First-principles data

compound & space group & theory & remark & result \\
\hline
tetragonal Hf$_8$Pd$_3$In & P4/mmm & r2SCAN & - & spectral width of the hyperbolic regime 0.00 eV; average imaginary part of the interband relative permittivity (800–2500 nm) 29 \\
Na4Bi3InS8 & R-3m & r2SCAN & - & Bader volume averaged over Na sites 9.5 Å3; Bader volume averaged over Bi sites 21.5 Å3; Bader volume averaged over In sites 15.7 Å3; Bader volume averaged over S sites 31.7 Å3 \\
rhombohedral Sm$_2$Co$_5$Ga$_2$ & R-3m & r2SCAN & - & Sm 5d PDOS per atom integrated over occupied states 2.4; mean energy of the filled samarium 5d states measured from the Fermi level -2.34 eV; Co 3d PDOS per atom integrated over occupied states 7.8; mean energy of the filled cobalt 3d states measured from the Fermi level -2.14 eV; Ga 4s PDOS per atom integrated over occupied states 1.2; mean energy of the filled gallium 4s states measured from the Fermi level -7.03 eV \\
tetragonal La$_4$CuGa$_3$ & P4/mmm & r2SCAN & - & average net Bader charge per La atom 1.19 e; average net Bader charge per Cu atom -1.12 e; average net Bader charge per Ga atom -1.22 e \\
triclinic CoSnF$_6$·6H$_2$O & P-1 & r2SCAN+U+rVV10 shifted to the HSE06 gap & - & n (λ = 589 nm, E at 35° to a) 1.41; 589 nm refractive index for polarization 34° off the c-axis 1.42; 589 nm refractive index for polarization 58° off the c-axis 1.44 \\
Co8PdS8 & Fm-3m & r2SCAN & - & bare conduction-electron plasma energy E$_p$ 2.24 eV; lowest bulk plasmon energy 22.77 eV; solar absorptance α$_s$ (opaque) 40 %; visible light transmittance of a 10 nm film 19 %; average imaginary part of the interband relative permittivity (800–2500 nm) 42 \\
monoclinic InHS & C2/m & r2SCAN+rVV10 & - & NN H–H separation 0.75 angstrom; d$_{NN}$(In–S) 2.52 angstrom \\
monoclinic Ca$_2$Ni$_2$Sn & C2/c & r2SCAN & - & ε$_2$ at 0.5 eV excluding the intraband (Drude) term 55; ε$_2$ at 0.75 eV excluding the intraband (Drude) term 31; ε$_2$ at 1 eV excluding the intraband (Drude) term 29; ε$_2$ at 1.25 eV excluding the intraband (Drude) term 26; ε$_2$ at 1.5 eV excluding the intraband (Drude) term 20; ε$_2$ at 2 eV excluding the intraband (Drude) term 15 \\
Cs2KUS4 & P2/m & r2SCAN+rVV10 & - & effective mass of electrons 24.00 m₀ \\
BaWS4 & P21/c & r2SCAN+rVV10 & - & d$_{NN}$(W–S) 2.18 angstrom; d$_{NN}$(Ba–S) 3.15 angstrom \\
tetragonal Fr$_3$ZnH$_5$ & I4/mcm & r2SCAN & - & volume 25 Å³/atom \\
tetragonal lead disulfide (PbS$_2$) & I4/mcm & r2SCAN shifted to the HSE06 gap & - & long-wavelength index of refraction 3.30; ion-clamped dielectric constant 10.9; n at 589 nm 3.71; long-wavelength birefringence 0.168; optical birefringence at 589 nm 0.324; energy at which direct absorption first reaches 1 per micrometre 1.38 eV \\
trigonal Cs$_2$NaFeH$_6$ & P-3m1 & r2SCAN & - & volume 19 Å³/atom \\
Na3MnF7 & Cm & r2SCAN+U & - & electron effective mass m$_n$* (density of states) 4.9 m₀; effective conduction band density of states (300 K) 2.7e+20 cm^-3; separation between the lowest conduction band and the next one of the same spin 0.17 eV; energy offset to the CBM of the other spin channel 0.86 eV; hole eff. mass 34 m₀; m*$_{DOS}$,h 28 m₀ \\
La3YGe2C & Immm & r2SCAN & metallic, and in good metals electrons carry most of the heat & bulk/shear modulus ratio 1.65; speed of longitudinal sound waves 4.51 km s⁻¹; transverse elastic wave velocity v$_t$ 2.61 km s⁻¹; mean sound speed 2.90 km s⁻¹; Debye temp. 286 K; minimum phonon thermal conductivity 0.59 W/(m·K) \\
monoclinic Sn$_4$Se$_5$S & C2/m & r2SCAN+rVV10 & - & elastic stiffness C46 -5.5 GPa \\
monoclinic KCuPaS$_4$ & P2$_1$/m & r2SCAN & - & color coordinate L* 68; CIE 1976 a* coordinate -4; colour coordinate b* 13; chroma in the CIE L*a*b* colour space 13 \\
monoclinic K$_2$Tb$_2$ZrSe$_6$ & C2/m & r2SCAN+rVV10 & - & effective mass of electrons 0.70 m₀ \\
monoclinic SnTe$_2$Se$_6$ & C2/m & r2SCAN+rVV10 & - & Se 4p PDOS per atom integrated over occupied states 4.4; barycentre of the filled part of the Se 4p band referenced to the valence band edge E$_v$ -2.58 eV \\
Ba3CeTh2P6 & C2/m & r2SCAN+rVV10 & - & energy above the ground-state hull 13 meV/atom; E$_{coh}$ 5.29 eV per atom; D$_{calc}$ 5.66 g/cm³; formation energy per atom including spin-orbit coupling -1.542 eV per atom \\
cubic FeCoRuGe & F-43m & r2SCAN & - & elastic stiffness C11 287 GPa; elastic stiffness C12 193 GPa; elastic stiffness C44 119 GPa \\
monoclinic AgAsS$_2$ & C2/c & r2SCAN & - & formation energy -0.1 eV per atom \\
triclinic NiOF$_3$ & P-1 & HSE06 & - & theoretical VBM–CBM gap 2.3 eV \\
orthorhombic Ba$_2$PtSb$_3$ & Fmmm & r2SCAN+rVV10 & - & ε$_2$ at 0.5 eV excluding the intraband (Drude) term 25; ε$_2$ at 0.75 eV excluding the intraband (Drude) term 9.8; ε$_2$ at 1 eV excluding the intraband (Drude) term 10; ε$_2$ at 1.25 eV excluding the intraband (Drude) term 12; ε$_2$ at 1.5 eV excluding the intraband (Drude) term 13; ε$_2$ at 2 eV excluding the intraband (Drude) term 17 \\
orthorhombic Sc$_6$CuAg$_5$ & Immm & r2SCAN & - & R at λ = 450 nm 37 %; R at λ = 550 nm 32 %; R at λ = 633 nm 44 %; R at λ = 650 nm 47 % \\
rhombohedral Na$_2$AuInI$_6$ & R3 & r2SCAN+rVV10 & - & volume 36 Å³/atom \\
hexagonal Y$_5$CuPb$_3$ & P6$_3$/mcm & r2SCAN & - & Pb 6p PDOS per atom integrated over occupied states 3.2; mean energy of the filled lead 6p states measured from the Fermi level -2.12 eV \\
CsSnI$_2$Br perovskite & P4/mmm & r2SCAN+rVV10 & - & formation energy -1.1 eV per atom \\
monoclinic Mg$_3$WO$_6$ & P2$_1$/c & r2SCAN & - & effective mass of electrons 1.80 m₀ \\
monoclinic Ta$_2$RhSe$_6$ & C2/m & r2SCAN+rVV10 & - & average net Bader charge per Rh atom 0.11 e; average net Bader charge per Ta atom 1.79 e; average net Bader charge per Se atom -0.62 e \\
hexagonal PrAuSn & P6$_3$mc & r2SCAN & - & density of states at the Fermi level with spin-orbit coupling 0.15 per eV per atom \\
Tl3TbBi2S6 & C2/m & r2SCAN+rVV10 shifted to the HSE06 gap & - & refractive index along the b axis at 589 nm 3.77; 589 nm refractive index for polarization 52° off the c-axis 3.78; n (λ = 589 nm, E at 35° to a) 3.81 \\